## Cl atom transfer from adsorbed AlClI2 to the Al-terminated Al3Ta(110) surface, leaving AlI2*
optB88-vdW//rev-vdW-DF2 results
remark: the same calculation in rev-vdW-DF2 missed its lab check; no saddle was found on the path; the top lies below the separated reactants or products
activation energy along the proposed path, from the adsorbed reactant: 0.33 eV
barrier along the proposed path, relative to the gas-phase reactant: -2.20 eV

## decomposition of adsorbed Rh(CH3CH(CH2)CH3)F2 to adsorbed RhF2 and CH3CH(CH2)CH3 species on the Al/Rh-terminated (110) surface of RhAl
rev-vdW-DF2 results
remark: this method missed its lab check; no saddle, as the path falls straight to the products
activation energy along the proposed path, from the adsorbed reactant: 0.97 eV

## the reaction SiFI2* → SiFI* + I* on Si-terminated MnP-type RhSi(011) (axes b < a < c)
RPBE//rev-vdW-DF2 results
remark: no saddle was found on the path
activation energy along the proposed path, from the adsorbed reactant: 0.00 eV

## the reaction Al(C2H5)(Cp)* → Al(C2H5)* + (Cp)* on Al-terminated γ-TiAl(110)
rev-vdW-DF2 results
remark: this method missed its lab check; no saddle was found on the path
activation energy along the proposed path, from the adsorbed reactant: 0.12 eV

## *NiF → *Ni + *F on the mixed Ni/Si-terminated NiSi(111) surface
RPBE//rev-vdW-DF2 results
remark: a bond is so stretched that an adsorbate may be little more than its pieces; no saddle was found on the path
activation energy along the proposed path, from the adsorbed reactant: 0.00 eV

## reaction Al(CH3CH(CH2)CH3)3* → Al(CH3CH(CH2)CH3)2* + CH3CH(CH2)CH3* on Al-terminated θ-CuAl2(001)
r²SCAN+rVV10//rev-vdW-DF2 results
remark: the same calculation in rev-vdW-DF2 missed its lab check; no saddle, as the path falls straight to the products
activation energy along the proposed path, from the adsorbed reactant: 0.14 eV
barrier along the proposed path, relative to the gas-phase reactant: -1.24 eV

## the reaction Mo(CH2CHCHCH2)3* → Mo(CH2CHCHCH2)2* + CH2CHCHCH2* on Mo(110)
optB88-vdW//rev-vdW-DF2 results
remark: the same calculation in rev-vdW-DF2 missed its lab check; the barrier may be far too high, as the path may not begin at the reactant's lowest pose; no saddle, as the path falls straight to the products
activation energy along the proposed path, from the adsorbed reactant: 0.87 eV
barrier along the proposed path, relative to the gas-phase reactant: -4.84 eV

## reaction W((CH3)3CN)* → W* + (CH3)3CN* on Si-terminated tetragonal WSi2(112)
rev-vdW-DF2 results
remark: this method missed its lab check; no saddle was found on the path
activation energy along the proposed path, from the adsorbed reactant: 1.36 eV

## O2* dissociation to 2 O* on acac/Ru(0001) at 1.9 acac/nm², 1.59 nm² cell, acac: acetylacetonate
r²SCAN+rVV10//rev-vdW-DF2 results
remark: the same calculation in rev-vdW-DF2 missed its lab check on clean surfaces' barriers; an adsorbed state may be short-lived; no saddle, as the path falls straight to the products
activation energy along the proposed path, from the adsorbed reactant: 0.29 eV

## reaction SiI4* → SiI3* + I* on Si-terminated ZrSi2(021) (axes c < a < b)
optB88-vdW//rev-vdW-DF2 results
remark: the same calculation in rev-vdW-DF2 missed its lab check; the barrier may be far too high, as the path may not begin at the reactant's lowest pose; it probably has a faster way to split; no saddle, as the path falls straight to the products
activation energy along the proposed path, from the adsorbed reactant: 0.53 eV
barrier along the proposed path, relative to the gas-phase reactant: -1.12 eV

## process MoO2(NH2)Cl(a) → MoO2(HCl)(NH)(a) on a β-Mo2N(001) slab terminated by Mo/N
r²SCAN+rVV10//rev-vdW-DF2 results
remark: the same calculation in rev-vdW-DF2 missed its lab check; the program warned about an electronic state; probably too high; no saddle, and the path may rise further; the top lies below the separated reactants or products
activation energy along the proposed path, from the adsorbed reactant: 2.82 eV

## the reaction AlH(CH3)Cl* → AlHCl* + CH3* on Al/Co-terminated CoAl(110)
rev-vdW-DF2 results
remark: this method missed its lab check; no saddle, as the path falls straight to the products
activation energy along the proposed path, from the adsorbed reactant: 0.22 eV
barrier along the proposed path, relative to the gas-phase reactant: -2.51 eV

## Si3H8(ads) → SiH3SiHSiH3(ads) + H(ads) on Si-terminated IrSi(011) (axes b < a < c)
r²SCAN+rVV10//rev-vdW-DF2 results
remark: the same calculation in rev-vdW-DF2 missed its lab check; it probably has a faster way to split; no saddle was found on the path; the top lies below the separated reactants or products
activation energy along the proposed path, from the adsorbed reactant: -0.02 eV
barrier along the proposed path, relative to the gas-phase reactant: -0.71 eV

## Co(CH2CHCH)(CO)3* → Co(CO)3* + CH2CHCH* on Co/Si-terminated CoSi(100)
RPBE//rev-vdW-DF2 results
remark: no saddle, as the path falls straight to the products; the top lies below the separated reactants or products
activation energy along the proposed path, from the adsorbed reactant: -0.29 eV

## reaction SiN(CH3)2* → N(CH3)2* + Si* on Si-terminated tetragonal MoSi2(112)
r²SCAN+rVV10//rev-vdW-DF2 results
remark: the same calculation in rev-vdW-DF2 missed its lab check; no saddle, as the path falls straight to the products; the top lies below the separated reactants or products
activation energy along the proposed path, from the adsorbed reactant: -0.11 eV

## elementary step cyclo[C(CH2CH3)(SiH)CHCHCHCH]* → C5H4Et* + SiH* on the silicon-terminated NiSi2(111) surface
RPBE//rev-vdW-DF2 results
remark: no saddle, as the path falls straight to the products
activation energy along the proposed path, from the adsorbed reactant: 0.29 eV